Computed values

- ordered Mg0.25Cd0.5Zn0.25O in Cm, neutral zinc vacancy (VZn) (site 1 of 2), 32-atom supercell, elemental reference states: DFT-HSE06 (remark: doubtful: it includes the strain energy of another functional's geometry) defect formation enthalpy ΔHf 6.65 eV
- W5Mo7 in C2/m, Mn substituting for W (next to 6 Mo and 2 W), 1 in 15: DFT-r2SCAN lattice constant a 13.38 Å, unit cell dimension b 3.152 Å, lattice constant c 8.920 Å, avg. dopant–NN distance (8 neighbors) 2.737 Å, change in cell volume per atom -0.390 %